Relaxed structures from a DFT study of the reaction N-H* + CoCp(CO)2 → N-Co(CO)2* + CpH (first ligand exchange) on β-Si3N4(0001) with 6.0 NH2 and 6.0 NH per nm²

They can include metastable forms and reference structures, such as a clean host or a free molecule. Learned potentials proposed many of the starting structures, and made any amorphous part.

A slab (C7CoH50N69O2Si45), relaxed in r2SCAN+rVV10 with the first 60 atoms held:
174
Lattice="13.1581 0 0 -6.5791 11.3953 0 0 0 27.5" pbc="T T F"
H 10.907 0.976 6
H 6.859 1.361 6
H 1.971 1.461 6
H 4.328 4.775 6
H 0.28 5.159 6
H 8.55 5.26 6
H -2.251 8.573 6
H 6.859 8.958 6
H 1.971 9.058 6
H 4.546 1.866 6.36
H -0.657 2.727 6.36
H 9.269 3.005 6.359
H -2.033 5.664 6.36
H 5.922 6.525 6.36
H 2.689 6.803 6.359
H 4.546 9.463 6.36
H -0.657 10.323 6.36
H -3.89 10.602 6.359
N 8.772 0 7.197
Si 10.487 0.212 7.197
Si 7.731 1.379 7.197
Si 1.52 2.207 7.197
N -0.203 2.392 7.197
N 4.609 2.426 7.197
N 8.752 2.779 7.197
N 2.193 3.798 7.197
Si 3.908 4.011 7.197
Si 1.152 5.177 7.197
Si 8.099 6.006 7.197
N -1.97 6.225 7.197
N 6.376 6.191 7.197
N 2.173 6.577 7.197
N -4.386 7.597 7.197
Si -2.672 7.809 7.197
Si 7.731 8.975 7.197
Si 1.52 9.804 7.197
N -0.203 9.989 7.197
N 4.609 10.023 7.197
N -4.406 10.375 7.197
N 4.386 0 8.649
N 10.985 1.02 8.649
N 1.97 1.372 8.649
N 6.783 1.406 8.649
Si 5.059 1.591 8.649
Si -1.152 2.42 8.649
Si 9.251 3.586 8.649
N -2.193 3.799 8.649
N 4.406 4.818 8.649
N 0.203 5.205 8.649
N 8.549 5.171 8.649
Si -1.52 5.389 8.649
Si 5.427 6.218 8.649
Si 2.672 7.384 8.649
N 4.386 7.597 8.649
N -2.173 8.617 8.649
N 1.97 8.969 8.649
N 6.782 9.003 8.649
Si 5.059 9.188 8.649
Si -1.152 10.017 8.649
Si -3.908 11.183 8.649
N 8.771 -0.001 10.129
Si 10.491 0.201 10.101
Si 7.738 1.389 10.103
Si 1.506 2.208 10.102
N -0.219 2.392 10.095
N 4.619 2.414 10.096
N 8.759 2.792 10.094
N 2.194 3.799 10.132
Si 3.915 3.998 10.101
Si 1.16 5.19 10.102
Si 8.086 6.006 10.102
N -1.961 6.211 10.095
N 6.36 6.191 10.095
N 2.183 6.592 10.096
N -4.386 7.596 10.13
Si -2.664 7.796 10.101
Si 7.74 8.986 10.099
Si 1.505 9.803 10.104
N -0.219 9.988 10.092
N 4.617 10.01 10.095
N -4.4 10.389 10.094
N 4.384 0.001 11.644
N 10.989 1.002 11.554
N 1.953 1.377 11.557
N 6.796 1.419 11.557
Si 5.078 1.586 11.557
Si -1.163 2.406 11.557
Si 9.245 3.599 11.557
N 10.964 3.797 11.649
N 4.412 4.801 11.557
N 0.216 5.218 11.557
N 8.533 5.175 11.556
Si -1.504 5.383 11.556
Si 5.417 6.207 11.557
Si 2.664 7.404 11.559
N -2.17 8.6 11.554
N 1.949 8.974 11.56
N 6.796 9.011 11.554
Si 5.077 9.185 11.554
Si -1.165 10.007 11.552
Si -3.912 11.2 11.555
N 4.386 7.599 11.659
N -0.156 2.415 12.936
N 4.567 2.451 12.941
N 8.747 2.726 12.938
N 6.427 6.22 12.938
N -2.013 6.251 12.937
N 2.183 6.514 12.94
N -0.161 10.016 12.927
N 4.578 10.06 12.938
N -4.404 10.322 12.937
Si 10.475 0.235 13.021
Si 7.72 1.36 13.027
Si 1.537 2.204 13.023
Si 3.897 4.019 13.015
Si 1.143 5.155 13.02
Si 8.123 6.006 13.019
Si -2.674 7.825 13.02
Si 7.73 8.958 13.012
Si 1.528 9.81 13.031
N 8.776 -0.001 13.179
N 2.194 3.795 13.185
N -4.381 7.597 13.185
H 4.16 1.817 13.628
H 9.502 2.688 13.622
H -0.508 3.072 13.631
H -2.423 5.618 13.624
H 2.964 6.421 13.59
H 6.094 6.9 13.62
H 4.223 9.421 13.642
H -3.651 10.287 13.623
H -0.512 10.663 13.631
N 10.906 1.138 14.425
N 6.733 1.28 14.437
N 2.094 1.375 14.434
N 4.345 4.93 14.423
N 0.145 5.091 14.43
N 8.678 5.175 14.429
N -2.229 8.722 14.429
N 6.731 8.895 14.433
H 5.335 5.101 14.541
H 1.897 7.983 14.503
N 1.947 8.989 14.474
H 1.759 0.433 14.576
H 11.88 1.315 14.619
H 6.075 2.023 14.612
H 8.367 4.226 14.573
H -0.511 5.845 14.571
H -1.247 8.914 14.572
H 6.1 9.677 14.556
H 2.581 9.388 15.147
H 10.387 0.911 15.26
H 7.209 0.983 15.278
H 2.011 1.915 15.285
H 3.936 4.575 15.278
H 0.638 4.861 15.281
H 8.64 5.715 15.282
H -2.669 8.404 15.281
H 7.288 8.769 15.269
H 4.232 7.354 15.628
C 4.173 7.603 16.677
O 6.388 11.308 16.954
H 1.993 7.858 17.052
O 8.838 0.215 17.215
C 5.508 10.597 17.169
H 6.316 7.69 17.284
C 3.036 10.768 17.337
C 3.003 7.852 17.433
Co 4.208 9.528 17.497
C 5.276 7.776 17.56
C 3.382 8.122 18.799
C 4.783 8.064 18.879
H 2.704 8.359 19.603
H 5.386 8.244 19.755

A slab (C7CoH50N69O2Si45), relaxed in r2SCAN+rVV10 with the first 60 atoms held:
174
Lattice="13.1581 0 0 -6.5791 11.3953 0 0 0 27.5" pbc="T T F"
H 10.907 0.976 6
H 6.859 1.361 6
H 1.971 1.461 6
H 4.328 4.775 6
H 0.28 5.159 6
H 8.55 5.26 6
H -2.251 8.573 6
H 6.859 8.958 6
H 1.971 9.058 6
H 4.546 1.866 6.36
H -0.657 2.727 6.36
H 9.269 3.005 6.359
H -2.033 5.664 6.36
H 5.922 6.525 6.36
H 2.689 6.803 6.359
H 4.546 9.463 6.36
H -0.657 10.323 6.36
H -3.89 10.602 6.359
N 8.772 0 7.197
Si 10.487 0.212 7.197
Si 7.731 1.379 7.197
Si 1.52 2.207 7.197
N -0.203 2.392 7.197
N 4.609 2.426 7.197
N 8.752 2.779 7.197
N 2.193 3.798 7.197
Si 3.908 4.011 7.197
Si 1.152 5.177 7.197
Si 8.099 6.006 7.197
N -1.97 6.225 7.197
N 6.376 6.191 7.197
N 2.173 6.577 7.197
N -4.386 7.597 7.197
Si -2.672 7.809 7.197
Si 7.731 8.975 7.197
Si 1.52 9.804 7.197
N -0.203 9.989 7.197
N 4.609 10.023 7.197
N -4.406 10.375 7.197
N 4.386 0 8.649
N 10.985 1.02 8.649
N 1.97 1.372 8.649
N 6.783 1.406 8.649
Si 5.059 1.591 8.649
Si -1.152 2.42 8.649
Si 9.251 3.586 8.649
N -2.193 3.799 8.649
N 4.406 4.818 8.649
N 0.203 5.205 8.649
N 8.549 5.171 8.649
Si -1.52 5.389 8.649
Si 5.427 6.218 8.649
Si 2.672 7.384 8.649
N 4.386 7.597 8.649
N -2.173 8.617 8.649
N 1.97 8.969 8.649
N 6.782 9.003 8.649
Si 5.059 9.188 8.649
Si -1.152 10.017 8.649
Si -3.908 11.183 8.649
N 8.771 0 10.135
Si 10.491 0.201 10.101
Si 7.737 1.39 10.104
Si 1.506 2.208 10.102
N -0.219 2.391 10.094
N 4.619 2.413 10.095
N 8.76 2.792 10.095
N 2.193 3.799 10.131
Si 3.915 3.998 10.102
Si 1.16 5.19 10.102
Si 8.085 6.005 10.103
N -1.962 6.212 10.094
N 6.36 6.189 10.095
N 2.181 6.593 10.096
N -4.386 7.595 10.13
Si -2.665 7.797 10.102
Si 7.74 8.985 10.1
Si 1.505 9.803 10.106
N -0.219 9.988 10.094
N 4.617 10.011 10.094
N -4.399 10.389 10.094
Si 5.078 9.179 11.548
N 4.384 0 11.645
N 10.989 1.003 11.556
N 1.949 1.376 11.556
N 6.797 1.421 11.561
Si 5.076 1.585 11.556
Si -1.163 2.41 11.554
Si 9.248 3.6 11.557
N -2.192 3.799 11.646
N 4.413 4.798 11.557
N 0.216 5.221 11.556
N 8.53 5.172 11.558
Si -1.504 5.387 11.555
Si 5.416 6.205 11.557
Si 2.665 7.404 11.558
N -2.172 8.6 11.555
N 1.949 8.976 11.563
N 6.797 9.011 11.553
Si -1.166 10.005 11.553
Si -3.913 11.199 11.554
N 4.386 7.596 11.651
N -0.158 2.43 12.934
N 4.551 2.448 12.935
N 8.766 2.714 12.937
N 6.423 6.221 12.939
N -2.018 6.251 12.936
N 2.186 6.514 12.939
N -0.161 10.016 12.929
N 4.567 10.052 12.927
N -4.406 10.323 12.935
Si 10.478 0.229 13.02
Si 7.724 1.36 13.028
Si 1.536 2.207 13.021
Si 3.895 4.023 13.019
Si 1.144 5.159 13.018
Si 8.118 6.007 13.021
Si -2.679 7.825 13.022
Si 7.726 8.959 13.015
Si 1.526 9.804 13.039
N 2.191 3.797 13.184
N -4.386 7.597 13.186
N 2.197 11.391 13.206
H 4.128 1.815 13.613
H 9.513 2.683 13.629
H -0.493 3.114 13.613
H -2.427 5.619 13.623
H 2.962 6.429 13.596
H 6.078 6.891 13.625
H -3.657 10.29 13.625
H -0.519 10.652 13.64
H 4.287 9.408 13.657
N 10.959 1.108 14.431
N 6.703 1.327 14.419
N 2.089 1.376 14.43
N 4.331 4.933 14.42
N 0.142 5.094 14.425
N 8.675 5.17 14.428
N -2.235 8.721 14.431
N 6.724 8.907 14.429
H 11.945 1.334 14.47
H 6.014 2.064 14.487
H 1.826 7.964 14.467
N 1.895 8.973 14.5
H 1.763 0.431 14.577
H 8.351 4.222 14.558
H 5.304 5.158 14.567
H -0.515 5.85 14.561
H -1.253 8.902 14.588
H 6.14 9.716 14.591
H 2.678 9.266 15.065
H 10.68 0.636 15.282
H 7.159 1.172 15.306
H 2.028 1.914 15.283
H 3.88 4.653 15.279
H 0.642 4.883 15.278
H 8.603 5.705 15.283
H -2.696 8.423 15.279
H 7.236 8.67 15.268
H 2.014 11.272 15.911
O 4.66 7.477 16.853
C 2.302 11.144 16.944
C 4.428 8.571 17.121
O 6.737 11.108 17.057
C 5.665 10.739 17.256
H 10.095 1.56 17.406
H 1.476 9.134 17.407
Co 4.064 10.196 17.546
C 9.679 0.617 17.73
C 2.028 9.999 17.741
C 9.848 0.032 19.037
C 2.601 10.192 19.046
H 10.415 0.462 19.848
H 2.557 9.493 19.866

A slab (C7CoH50N69O2Si45), relaxed in r2SCAN+rVV10 with the first 60 atoms held:
174
Lattice="13.1581 0 0 -6.5791 11.3953 0 0 0 27.5" pbc="T T F"
H 10.907 0.976 6
H 6.859 1.361 6
H 1.971 1.461 6
H 4.328 4.775 6
H 0.28 5.159 6
H 8.55 5.26 6
H -2.251 8.573 6
H 6.859 8.958 6
H 1.971 9.058 6
H 4.546 1.866 6.36
H -0.657 2.727 6.36
H 9.269 3.005 6.359
H -2.033 5.664 6.36
H 5.922 6.525 6.36
H 2.689 6.803 6.359
H 4.546 9.463 6.36
H -0.657 10.323 6.36
H -3.89 10.602 6.359
N 8.772 0 7.197
Si 10.487 0.212 7.197
Si 7.731 1.379 7.197
Si 1.52 2.207 7.197
N -0.203 2.392 7.197
N 4.609 2.426 7.197
N 8.752 2.779 7.197
N 2.193 3.798 7.197
Si 3.908 4.011 7.197
Si 1.152 5.177 7.197
Si 8.099 6.006 7.197
N -1.97 6.225 7.197
N 6.376 6.191 7.197
N 2.173 6.577 7.197
N -4.386 7.597 7.197
Si -2.672 7.809 7.197
Si 7.731 8.975 7.197
Si 1.52 9.804 7.197
N -0.203 9.989 7.197
N 4.609 10.023 7.197
N -4.406 10.375 7.197
N 4.386 0 8.649
N 10.985 1.02 8.649
N 1.97 1.372 8.649
N 6.783 1.406 8.649
Si 5.059 1.591 8.649
Si -1.152 2.42 8.649
Si 9.251 3.586 8.649
N -2.193 3.799 8.649
N 4.406 4.818 8.649
N 0.203 5.205 8.649
N 8.549 5.171 8.649
Si -1.52 5.389 8.649
Si 5.427 6.218 8.649
Si 2.672 7.384 8.649
N 4.386 7.597 8.649
N -2.173 8.617 8.649
N 1.97 8.969 8.649
N 6.782 9.003 8.649
Si 5.059 9.188 8.649
Si -1.152 10.017 8.649
Si -3.908 11.183 8.649
N 8.773 -0.001 10.133
Si 10.494 0.2 10.102
Si 7.738 1.389 10.101
Si 1.506 2.208 10.102
N -0.219 2.391 10.095
N 4.617 2.413 10.094
N 8.76 2.791 10.093
N 2.193 3.799 10.13
Si 3.914 3.999 10.102
Si 1.159 5.189 10.103
Si 8.085 6.007 10.101
N -1.961 6.211 10.095
N 6.36 6.191 10.095
N 2.181 6.591 10.096
N -4.386 7.598 10.13
Si -2.665 7.797 10.102
Si 7.738 8.988 10.101
Si 1.506 9.804 10.102
N -0.219 9.988 10.095
N 4.617 10.009 10.096
N -4.399 10.389 10.095
N 4.385 0 11.647
N 10.991 1 11.556
N 1.953 1.377 11.557
N 6.794 1.417 11.555
Si 5.074 1.586 11.554
Si -1.162 2.407 11.558
Si 9.246 3.602 11.552
N -2.193 3.797 11.648
N 4.411 4.802 11.555
N 0.217 5.219 11.558
N 8.533 5.175 11.553
Si -1.504 5.385 11.557
Si 5.417 6.207 11.557
Si 2.669 7.4 11.558
N -2.167 8.598 11.556
N 1.953 8.974 11.557
N 6.796 9.019 11.556
Si 5.077 9.186 11.56
Si -1.165 10.005 11.555
Si -3.913 11.199 11.556
N 4.388 7.599 11.652
N -0.155 2.423 12.939
N 4.564 2.451 12.936
N 8.75 2.725 12.932
N -2.02 6.248 12.938
N 6.424 6.212 12.936
N 2.18 6.523 12.941
N -0.16 10.021 12.937
N 4.566 10.054 12.946
N -4.406 10.322 12.938
Si 10.474 0.231 13.02
Si 7.72 1.364 13.017
Si 1.54 2.211 13.02
Si 3.901 4.025 13.018
Si 1.146 5.162 13.022
Si 8.118 6.004 13.018
Si -2.681 7.821 13.019
Si 7.727 8.957 13.017
Si 1.533 9.807 13.017
N 8.77 0.001 13.191
N 2.197 3.8 13.182
N -4.385 7.594 13.18
H 4.148 1.82 13.62
H 9.509 2.69 13.61
H -0.487 3.109 13.617
H -2.442 5.617 13.62
H 2.937 6.477 13.622
H 6.075 6.873 13.629
H 4.146 9.416 13.623
H -3.651 10.279 13.622
H -0.502 10.696 13.62
N 10.909 1.144 14.416
N 6.722 1.299 14.429
N 2.099 1.378 14.428
N 4.349 4.918 14.428
N 0.144 5.092 14.429
N 8.679 5.169 14.425
N -2.241 8.722 14.429
N 6.732 8.877 14.423
N 2.087 8.968 14.425
H 8.349 4.22 14.537
H -0.534 5.834 14.534
H 1.785 8.01 14.542
H 1.782 0.428 14.56
H 11.87 1.394 14.588
H 6.057 2.048 14.56
H 5.332 5.09 14.583
H -1.259 8.919 14.559
H 6.049 9.599 14.59
H 10.369 1.031 15.257
H 7.221 1.095 15.284
H 2.031 1.915 15.282
H 3.886 4.618 15.274
H 0.666 4.961 15.285
H 8.543 5.693 15.279
H -2.663 8.377 15.28
H 7.189 8.566 15.267
H 1.985 9.493 15.282
H 4.21 10.416 15.995
O 2.378 6.226 16.822
O 6.528 6.22 16.815
C 4.324 10.066 17.009
C 3.218 6.958 17.114
C 5.691 6.953 17.115
H 6.531 9.952 17.256
Co 4.456 8.056 17.552
H 2.223 9.73 17.701
C 5.545 9.811 17.674
C 3.282 9.694 17.907
C 5.26 9.332 19.004
C 3.865 9.272 19.152
H 5.995 9.046 19.739
H 3.324 8.935 20.021

A slab (C7CoH50N69O2Si45), relaxed in r2SCAN+rVV10 with the first 60 atoms held:
174
Lattice="13.1581 0 0 -6.5791 11.3953 0 0 0 27.5" pbc="T T F"
H 10.907 0.976 6
H 6.859 1.361 6
H 1.971 1.461 6
H 4.328 4.775 6
H 0.28 5.159 6
H 8.55 5.26 6
H -2.251 8.573 6
H 6.859 8.958 6
H 1.971 9.058 6
H 4.546 1.866 6.36
H -0.657 2.727 6.36
H 9.268 3.005 6.359
H -2.033 5.664 6.36
H 5.922 6.525 6.36
H 2.69 6.803 6.359
H 4.546 9.463 6.36
H -0.657 10.323 6.36
H -3.89 10.602 6.359
N 8.772 0 7.197
Si 10.487 0.212 7.197
Si 7.731 1.378 7.197
Si 1.52 2.207 7.197
N -0.203 2.392 7.197
N 4.609 2.426 7.197
N 8.752 2.779 7.197
N 2.193 3.798 7.197
Si 3.908 4.011 7.197
Si 1.152 5.177 7.197
Si 8.099 6.006 7.197
N -1.97 6.225 7.197
N 6.376 6.19 7.197
N 2.173 6.577 7.197
N -4.386 7.597 7.197
Si -2.672 7.809 7.197
Si 7.731 8.975 7.197
Si 1.52 9.804 7.197
N -0.203 9.989 7.197
N 4.609 10.023 7.197
N -4.406 10.375 7.197
N 4.386 0 8.649
N 10.985 1.02 8.649
N 1.97 1.372 8.649
N 6.782 1.406 8.649
Si 5.059 1.591 8.649
Si -1.152 2.42 8.649
Si 9.251 3.586 8.649
N -2.193 3.798 8.649
N 4.406 4.818 8.649
N 0.203 5.205 8.649
N 8.549 5.171 8.649
Si -1.52 5.39 8.649
Si 5.427 6.218 8.649
Si 2.672 7.384 8.649
N 4.386 7.597 8.649
N -2.173 8.617 8.649
N 1.97 8.969 8.649
N 6.782 9.003 8.649
Si 5.059 9.188 8.649
Si -1.152 10.017 8.649
Si -3.908 11.183 8.649
N 8.772 0 10.131
Si 10.493 0.201 10.102
Si 7.738 1.391 10.102
Si 1.506 2.207 10.103
N -0.219 2.391 10.095
N 4.617 2.413 10.094
N 8.76 2.793 10.095
N 2.193 3.798 10.129
Si 3.913 3.998 10.1
Si 1.159 5.188 10.102
Si 8.085 6.007 10.102
N -1.962 6.212 10.095
N 6.36 6.191 10.095
N 2.181 6.59 10.096
N -4.387 7.598 10.131
Si -2.665 7.798 10.103
Si 7.738 8.988 10.102
Si 1.506 9.805 10.101
N -0.219 9.988 10.095
N 4.617 10.009 10.096
N -4.4 10.39 10.096
N 4.385 0 11.649
N 10.989 1.004 11.557
N 1.952 1.377 11.559
N 6.794 1.421 11.556
Si 5.074 1.587 11.556
Si -1.162 2.409 11.557
Si 9.247 3.602 11.556
N -2.192 3.799 11.649
N 4.41 4.801 11.552
N 0.216 5.218 11.554
N 8.533 5.176 11.556
Si -1.503 5.386 11.556
Si 5.416 6.205 11.556
Si 2.666 7.399 11.558
N -2.17 8.601 11.557
N 1.955 8.974 11.555
N 6.794 9.017 11.557
Si 5.074 9.184 11.557
Si -1.165 10.005 11.556
Si -3.914 11.2 11.558
N 4.386 7.596 11.656
N -0.158 2.417 12.94
N 4.561 2.452 12.937
N 8.752 2.727 12.939
N 6.427 6.217 12.935
N -2.013 6.254 12.936
N 2.167 6.528 12.942
N -0.158 10.018 12.936
N 4.559 10.051 12.939
N -4.406 10.324 12.942
Si 10.475 0.23 13.02
Si 7.721 1.366 13.019
Si 1.537 2.21 13.024
Si 3.894 4.024 13.012
Si 1.139 5.162 13.021
Si 8.122 6.008 13.019
Si -2.679 7.825 13.022
Si 7.725 8.96 13.018
Si 1.535 9.809 13.013
N 8.77 0.003 13.184
N 2.191 3.802 13.179
N -4.385 7.598 13.185
H 4.137 1.822 13.618
H 9.508 2.684 13.621
H -0.499 3.097 13.62
H -2.407 5.621 13.63
H 2.922 6.477 13.626
H 6.088 6.894 13.616
H 4.137 9.423 13.621
H -3.651 10.281 13.625
H -0.503 10.687 13.624
N 10.915 1.13 14.429
N 6.72 1.296 14.427
N 2.103 1.391 14.435
N 4.348 4.932 14.408
N 0.138 5.077 14.425
N 8.675 5.178 14.43
N -2.238 8.723 14.433
N 6.717 8.893 14.427
N 2.091 8.978 14.431
H 1.773 8.023 14.539
H 1.795 0.442 14.585
H 11.893 1.339 14.566
H 6.042 2.033 14.557
H 8.369 4.227 14.574
H 5.332 5.107 14.551
H -0.499 5.838 14.608
H -1.254 8.903 14.572
H 6.071 9.661 14.552
H 10.477 0.815 15.283
H 7.212 1.086 15.284
H 2.059 1.938 15.284
H 3.87 4.678 15.26
H 0.618 4.783 15.262
H 8.647 5.718 15.283
H -2.66 8.38 15.285
H 7.225 8.705 15.281
H 1.903 9.507 15.274
H 4.507 7.651 15.622
C 4.364 7.509 16.682
O 0.064 7.473 17.002
H 5.308 5.533 17.083
C 1.129 7.098 17.227
O 1.984 3.799 17.25
H 3.183 9.302 17.282
C 2.28 4.905 17.392
C 4.779 6.398 17.453
Co 2.721 6.55 17.554
C 3.659 8.375 17.564
C 4.378 6.604 18.824
C 3.697 7.83 18.895
H 4.549 5.918 19.638
H 3.248 8.267 19.772

A slab (C2CoH44N69O2Si45), relaxed in r2SCAN+rVV10 with the first 60 atoms held:
163
Lattice="13.1581 0 0 -6.5791 11.3953 0 0 0 27.5" pbc="T T F"
H 10.907 0.976 6
H 6.859 1.361 6
H 1.971 1.461 6
H 4.328 4.775 6
H 0.28 5.159 6
H 8.55 5.26 6
H -2.251 8.573 6
H 6.859 8.958 6
H 1.971 9.058 6
H 4.546 1.866 6.36
H -0.657 2.727 6.36
H 9.269 3.005 6.359
H -2.033 5.664 6.36
H 5.922 6.525 6.36
H 2.689 6.803 6.359
H 4.546 9.463 6.36
H -0.657 10.323 6.36
H -3.89 10.602 6.359
N 8.772 0 7.197
Si 10.487 0.212 7.197
Si 7.731 1.379 7.197
Si 1.52 2.207 7.197
N -0.203 2.392 7.197
N 4.609 2.426 7.197
N 8.752 2.779 7.197
N 2.193 3.798 7.197
Si 3.908 4.011 7.197
Si 1.152 5.177 7.197
Si 8.099 6.006 7.197
N -1.97 6.225 7.197
N 6.376 6.191 7.197
N 2.173 6.577 7.197
N -4.386 7.597 7.197
Si -2.672 7.809 7.197
Si 7.731 8.975 7.197
Si 1.52 9.804 7.197
N -0.203 9.989 7.197
N 4.609 10.023 7.197
N -4.406 10.375 7.197
N 4.386 0 8.649
N 10.985 1.02 8.649
N 1.97 1.372 8.649
N 6.783 1.406 8.649
Si 5.059 1.591 8.649
Si -1.152 2.42 8.649
Si 9.251 3.586 8.649
N -2.193 3.799 8.649
N 4.406 4.818 8.649
N 0.203 5.205 8.649
N 8.549 5.171 8.649
Si -1.52 5.389 8.649
Si 5.427 6.218 8.649
Si 2.672 7.384 8.649
N 4.386 7.597 8.649
N -2.173 8.617 8.649
N 1.97 8.969 8.649
N 6.782 9.003 8.649
Si 5.059 9.188 8.649
Si -1.152 10.017 8.649
Si -3.908 11.183 8.649
Si 10.497 0.201 10.107
Si 7.737 1.395 10.108
Si 1.505 2.208 10.101
N -0.222 2.387 10.092
N 4.629 2.415 10.095
N 8.759 2.794 10.098
N 2.193 3.798 10.13
Si 3.915 3.999 10.103
Si 1.159 5.19 10.103
Si 8.085 6.004 10.104
N -1.964 6.212 10.093
N 6.361 6.19 10.093
N 2.181 6.592 10.095
N 8.771 7.595 10.131
Si -2.667 7.796 10.101
Si 7.739 8.987 10.103
Si 1.504 9.808 10.097
N -0.218 9.992 10.09
N 4.619 10.012 10.092
N -4.399 10.39 10.095
N 8.773 0.004 10.164
N 1.961 8.981 11.54
Si 5.077 9.179 11.549
Si -1.169 10.004 11.546
N 4.386 0.001 11.647
N 10.984 1.003 11.569
N 1.952 1.379 11.554
N 6.807 1.411 11.572
Si 5.077 1.586 11.559
Si -1.165 2.418 11.551
Si 9.244 3.6 11.562
N 10.961 3.803 11.646
N 4.409 4.81 11.551
N 0.216 5.229 11.556
N 8.525 5.17 11.562
Si -1.504 5.391 11.556
Si 5.419 6.208 11.555
Si 2.671 7.403 11.554
N 4.388 7.596 11.641
N -2.171 8.6 11.553
N 6.795 9.02 11.556
Si -3.914 11.201 11.557
N -0.14 2.469 12.912
N 4.528 2.463 12.915
N 8.77 2.698 12.942
N 6.423 6.22 12.936
N -2.018 6.255 12.935
N 2.157 6.556 12.944
N -0.15 10.012 12.915
N 4.54 10.034 12.922
N -4.406 10.323 12.938
Si 10.52 0.227 13.048
Si 1.549 2.233 13.01
Si 3.893 4.046 13.018
Si 1.14 5.186 13.026
Si 8.116 6.008 13.027
Si -2.682 7.828 13.021
Si 7.721 8.961 13.024
Si 1.527 9.75 13.022
Si 7.7 1.374 13.063
N 2.192 3.824 13.181
N -4.386 7.599 13.185
N 2.199 11.38 13.387
H 4.11 1.832 13.599
H 9.511 2.69 13.642
H -0.47 3.165 13.582
H -2.425 5.622 13.624
H 6.075 6.886 13.624
H 4.137 9.405 13.615
H -3.652 10.284 13.623
H -0.505 10.653 13.622
H 2.886 6.552 13.656
H 12.068 1.402 14.309
N 11.096 1.129 14.391
N 6.614 1.344 14.382
N 2.091 1.393 14.417
N 4.345 4.931 14.427
N 0.139 5.102 14.429
N 8.678 5.174 14.429
N -2.236 8.73 14.425
N 6.715 8.891 14.424
H 1.783 0.44 14.544
H 5.922 2.073 14.458
N 2.114 9.1 14.472
H 8.359 4.232 14.598
H 5.325 5.122 14.578
H -0.521 5.85 14.584
H -1.255 8.906 14.59
H 6.047 9.632 14.575
H 1.849 8.2 14.839
H 10.909 0.71 15.292
H 6.912 0.97 15.268
H 2.029 1.92 15.277
H 3.892 4.632 15.279
H 0.623 4.855 15.281
H 8.678 5.717 15.281
H -2.701 8.443 15.275
H 7.189 8.642 15.281
Co 2.198 10.688 15.417
C 8.889 0.797 16.266
O 8.943 1.755 16.906
C 2.086 9.835 16.876
O 2.003 9.221 17.844
